Calculated properties

At the rev-vdW-DF2 level, a nanosheet of ordered In₀.₅Ga₀.₅Se (180°-twisted bilayer, Se-on-Se stacking) shows a bilayer binding energy of 0.158 J m-2.
According to r²SCAN, ZrTiTe2 (space group P-6m2) (1 + 1 superlattice) has a ΔEf of -0.88 eV atom⁻¹.
According to r²SCAN, Ca2Pb2AsP (space group P4mm) has a D_calc of 5.901 g/cm^3, an avg. NN distance rNN of 2.710 Å, a lattice parameter a of 4.281 Å, a c of 9.218 Å and an avg. NN distance (Pb) of 2.606 Å.
According to PET-OMat-S+D3(BJ) (machine-learned potential), Al₂AsPRb₂ (space group P2/c) (2/2 SL) has a ΔEf of -0.44 eV atom⁻¹.